compound & case & method & nitrogen 2p content of the orbital vacated by vertical electron removal [%] & carbon 2p content of the orbital vacated by vertical electron removal [%] & chlorine 3p content of the orbital vacated by vertical electron removal [%] & boron 2p content of the orbital vacated by vertical electron removal [%] & r$_{rms}$ (ionized orbital, vertical ionization) [angstrom] \\
\hline
gaseous BCl2(NiPr2) & name: dichloro(diisopropylamino)borane & ωB97M-V//ωB97X-D3(BJ) & 58 & 17 & 13 & 6 & 1.8 \\